1. baddeleyite-type hafnium oxide, tin incorporated on the hafnium sublattice next to an interstitial copper atom, in its lowest form at each charge: DD-r²SCAN (remark: not checked against measurements) relaxation volume (charge +2, Fermi level at the valence band top) 6.1 Å³, relaxation volume (charge +2, Fermi level at the conduction band bottom) 8.6 Å³
2. 4H-silicon carbide [P6₃mc], fluorine incorporated on the carbon sublattice next to scandium incorporated on the silicon sublattice, in its lowest form at each charge: HSE06 (remark: not checked against measurements) relaxation volume (charge 0) 12.5 Å³, slope of the formation energy with tensile biaxial strain in the (001) plane (charge 0) -106 meV/%, slope of the formation energy with tensile strain under uniaxial stress along [100] (charge 0, minimum over orientations) -77 meV/%, slope of the formation energy with tensile strain under uniaxial stress along [100] (charge 0, maximum over orientations) 28 meV/%
3. w-aluminum nitride, boron incorporated on the aluminum sublattice next to sulfur incorporated on the nitrogen sublattice, in its lowest form at each charge: DD-r²SCAN (remark: not checked against measurements) relaxation volume (charge +1, Fermi level at the valence band top) 2.2 Å³, relaxation volume (charge +1, Fermi level at the conduction band bottom) 9.2 Å³, slope of the formation energy with tensile biaxial strain in the (001) plane (charge +1, Fermi level at the valence band top) 43 meV/%, slope of the formation energy with tensile strain under uniaxial stress along [100] (charge +1, Fermi level at the valence band top, minimum over orientations) -5 meV/%, slope of the formation energy with tensile strain under uniaxial stress along [100] (charge +1, Fermi level at the valence band top, maximum over orientations) 56 meV/%
4. monoclinic gallium oxide, beryllium incorporated on the gallium sublattice next to zinc incorporated on the gallium sublattice, in its lowest form at each charge: r²SCAN (remark: the pair may not be bound; not checked against measurements) relaxation volume (charge -2, Fermi level at the valence band top) -2.3 Å³, relaxation volume (charge -2, Fermi level at the conduction band bottom) -16.8 Å³, slope of the formation energy with tensile biaxial strain in the (001) plane (charge -2, Fermi level at the valence band top) 23 meV/%, slope of the formation energy with tensile strain under uniaxial stress along [100] (charge -2, Fermi level at the valence band top) -12 meV/%